formula, system, theory, remark, mean QTAIM charge of the cations in cation plane 1 from the surface (top and bottom averaged) [e], mean QTAIM charge of the cations in cation plane 2 from the surface (top and bottom averaged) [e], mean QTAIM charge of the cations in cation plane 3 from the surface (top and bottom averaged) [e]
a free-standing (001) film of 6 cation layers cut from tetragonal (P42/nmc) ZrO2, "indexed on a 3.6 × 3.6 × 5.2 Å cell, with 1 NH3 taken up on each face per 26 Å² cell", r2SCAN+rVV10, "not checked against measurements; the film left that phase as it relaxed, and what it became depends on the search", 2.61, 2.67, 2.67